Computed values

r2SCAN gives BaMoTeO5F2 in P21/c a Bader partial charge averaged over Ba sites of 1.74 e, a Bader partial charge averaged over Mo sites of 2.85 e, a Bader partial charge averaged over Te sites of 2.49 e, a Bader partial charge averaged over O sites of -1.10 e and a Bader partial charge averaged over F sites of -0.80 e. r2SCAN gives Ti2Nb4Al3C3 in C2/c, #15 a Bader partial charge averaged over Ti sites of 1.43 e, a Bader partial charge averaged over Nb sites of 1.07 e, a Bader partial charge averaged over Al sites of -0.48 e and a Bader partial charge averaged over C sites of -1.90 e. r²SCAN+rVV10 gives La5Zn2O2 in Ima2, #46 a Bader partial charge averaged over La sites of 1.24 e, a Bader partial charge averaged over Zn sites of -1.66 e and a Bader partial charge averaged over O sites of -1.43 e. r²SCAN+rVV10 predicts that MnTeS in P2/m, #10 has a Bader partial charge averaged over Mn sites of 1.09 e, a Bader partial charge averaged over Te sites of -0.25 e and a Bader partial charge averaged over S sites of -0.84 e. r²SCAN+U gives Ni2V3W(PO4)6 in P1, #1 a Bader partial charge averaged over Ni sites of 1.46 e, a Bader partial charge averaged over V sites of 2.08 e, a Bader partial charge averaged over W sites of 2.99 e, a Bader partial charge averaged over P sites of 3.90 e and a Bader partial charge averaged over O sites of -1.48 e. r2SCAN gives Ca2AlRhO6 in P2_1/c, #14 a Bader partial charge averaged over Ca sites of 1.60 e, a Bader partial charge averaged over Al sites of 2.60 e, a Bader partial charge averaged over Rh sites of 1.80 e and a Bader partial charge averaged over O sites of -1.27 e. r2SCAN predicts that SrGa3Sn in Imm2 has a Bader partial charge averaged over Sr sites of 1.42 e, a Bader partial charge averaged over Ga sites of -0.28 e and a Bader partial charge averaged over Sn sites of -0.57 e. r²SCAN+U predicts that Li2Co3O6 in Cc has a Bader partial charge averaged over Li sites of 0.91 e, a Bader partial charge averaged over Co sites of 1.54 e and a Bader partial charge averaged over O sites of -1.07 e. r²SCAN+rVV10 predicts that Rb5SbS4Br2 in Amm2, #38 has a Bader partial charge averaged over Rb sites of 0.83 e, a Bader partial charge averaged over Sb sites of 1.68 e, a Bader partial charge averaged over S sites of -1.04 e and a Bader partial charge averaged over Br sites of -0.84 e. r2SCAN predicts that ordered SrGa0.5Al0.5 in P2_1/m, #11 has a Bader partial charge averaged over Sr sites of 1.29 e, a Bader partial charge averaged over Ga sites of -1.96 e and a Bader partial charge averaged over Al sites of -0.62 e. r2SCAN predicts that CdMnCr4Se8 in F-43m has a Bader partial charge averaged over Cd sites of 0.81 e, a Bader partial charge averaged over Mn sites of 1.15 e, a Bader partial charge averaged over Cr sites of 1.28 e and a Bader partial charge averaged over Se sites of -0.89 e. r²SCAN+rVV10 gives Cs5RbH6 in C2/m, #12 a Bader partial charge averaged over Cs sites of 0.76 e, a Bader partial charge averaged over Rb sites of 0.78 e and a Bader partial charge averaged over H sites of -0.76 e. r²SCAN+rVV10 predicts that CeMgI6 in P-31m has a Bader partial charge averaged over Ce sites of 1.84 e, a Bader partial charge averaged over Mg sites of 1.67 e and a Bader partial charge averaged over I sites of -0.58 e. r2SCAN predicts that Ti3ZnO in Cmcm, #63 has a Bader partial charge averaged over Ti sites of 1.04 e, a Bader partial charge averaged over Zn sites of -1.61 e and a Bader partial charge averaged over O sites of -1.51 e. r2SCAN predicts that CsNpOsO6 in Imma, #74 has a Bader partial charge averaged over Cs sites of 0.92 e, a Bader partial charge averaged over Np sites of 2.82 e, a Bader partial charge averaged over Os sites of 2.48 e and a Bader partial charge averaged over O sites of -1.04 e. r2SCAN gives Ni2Sb in P4/nmm, #129 a Bader partial charge averaged over Ni sites of -0.11 e and a Bader partial charge averaged over Sb sites of 0.22 e. r2SCAN predicts that Ba8Au5F in I-4 has a Bader partial charge averaged over Ba sites of 1.13 e, a Bader partial charge averaged over Au sites of -1.63 e and a Bader partial charge averaged over F sites of -0.93 e. r2SCAN gives CePdAl in P-62m, #189 a Bader partial charge averaged over Ce sites of 1.35 e, a Bader partial charge averaged over Pd sites of -1.94 e and a Bader partial charge averaged over Al sites of 0.60 e. r2SCAN predicts that US2O9 in P-1, #2 has a Bader partial charge averaged over U sites of 3.17 e, a Bader partial charge averaged over S sites of 4.02 e and a Bader partial charge averaged over O sites of -1.25 e. r²SCAN+rVV10 predicts that Ta2Se3S in P-6m2 has a Bader partial charge averaged over Ta sites of 1.70 e, a Bader partial charge averaged over Se sites of -0.81 e and a Bader partial charge averaged over S sites of -0.97 e. r²SCAN+rVV10 gives Ga4GeSb2Te in I-42m, #121 a Bader partial charge averaged over Ga sites of 0.42 e, a Bader partial charge averaged over Ge sites of -0.35 e, a Bader partial charge averaged over Sb sites of -0.40 e and a Bader partial charge averaged over Te sites of -0.56 e. r²SCAN+rVV10 gives C11H12O3 in P21 a Bader partial charge averaged over C sites of 0.27 e, a Bader partial charge averaged over H sites of 0.05 e and a Bader partial charge averaged over O sites of -1.19 e. r2SCAN predicts that HoPdGe in Imm2, #44 has a Bader partial charge averaged over Ho sites of 1.64 e, a Bader partial charge averaged over Pd sites of -1.00 e and a Bader partial charge averaged over Ge sites of -0.64 e. r²SCAN+rVV10 predicts that C20H24N2O6 in P-1, #2 has a Bader partial charge averaged over C sites of 0.36 e, a Bader partial charge averaged over H sites of 0.06 e, a Bader partial charge averaged over O sites of -1.16 e and a Bader partial charge averaged over N sites of -0.82 e.